DFT results

[r²SCAN] Nb5Ge4 (P6_3/mcm, No. 193): shear modulus μ = 81 GPa, modulus of elasticity in tension = 211 GPa
[r²SCAN] GaTa3B (Cmcm, No. 63): atomic volume = 14.8 A^3/atom
[r²SCAN] antiperovskite Sr3PbO (Pm-3m), (110) surface (remark: on (110), with the saddle 0.47 eV below the gas): E_a(NH3(g) dissociative adsorption, r2SCAN) = 0.00 eV
[r2SCAN+rVV10] Ba2VSe4 (P21/m): formation energy per atom = -1.74 eV per atom